Calculated properties

According to r2SCAN, tetragonal LaPdSi3 (I4mm, no. 107) has a rigidity modulus of 58 GPa and a tensile modulus of 149 GPa.
According to r2SCAN, HfNbO4 (I41md) has a magnetic moment per atom of 0.00 μ_B/atom.
At the r²SCANh level, monoclinic Lu6In5RhO18 (Cm, no. 8) shows a volume per atom of 13.3 Å3/atom.
According to r2SCAN, rhombohedral RbTaO3 (rubidium tantalate) (R3m, no. 160) has a formation energy of -2.84 eV per atom.
According to r2SCAN, the (111) surface plane of cubic Li3Pb (Fm-3m, no. 225) has a surface energy σ of 0.59 J/m2.
At the the study of adsorption in HSE06 (starting from r²SCAN's structures) level, the (011) surface of Zr2SiAs3 (Pmn21) (remark: on one of two sides that nearly tie) shows a hydrogen adsorption energy calculated with the HSE06 hybrid functional of -0.67 eV.
At the HSE06 level, tetragonal AgCu2SbS4 (I-42m, no. 121) shows a formation energy of -0.28 eV per atom.
At the the study of adsorption in BEEF-vdW (on RPBE's structures) level, the (100) surface of CaCo2Si3 (Cmcm) shows a BEEF-vdW ensemble spread of the N* binding energy of 0.31 eV.